First-principles data

crystal; theory; remark; relative energy (fluorite-type polymorph taken as zero) [meV atom⁻¹]
tetragonal HfO2; PW91; doubtful: it includes the strain energy of another functional's geometry; -25.52